Relaxed structures from a DFT study of a free-standing 0.61 nm diameter [100] nanowire of TaN (Fm-3m); 12 atoms per repeat

They can include metastable forms, forms that only their symmetry keeps from distorting, and reference structures, such as a clean host or a free molecule. Many lattices were held, and may come from another functional.

A wire (6 N and 6 Ta atoms), relaxed in PBEsol:
12
Lattice="4.3996 0 0 0 15.9 0 0 -7.95 13.7698" pbc="T F F"
N 0 4.773 4.598
Ta 2.2 4.593 4.891
N 2.2 2.704 5.613
Ta 0 3.153 6.062
N 2.2 6.263 6.089
Ta 0 5.97 6.267
Ta 2.2 1.98 7.503
N 0 1.688 7.681
Ta 2.2 4.797 7.707
N 0 5.246 8.157
Ta 0 3.356 8.879
N 2.2 3.178 9.172

A wire (6 N and 6 Ta atoms), relaxed in r2SCAN:
12
Lattice="4.3996 0 0 0 15.9 0 0 -7.95 13.7698" pbc="T F F"
N 4.399 4.771 4.587
Ta 2.199 4.59 4.894
N 2.2 2.673 5.582
Ta 0 3.148 6.057
N 2.199 6.274 6.089
Ta 0 5.966 6.271
Ta 2.2 1.984 7.499
N 0 1.676 7.68
Ta 2.2 4.802 7.712
N 0 5.277 8.188
Ta 0 3.36 8.875
N 2.2 3.179 9.183
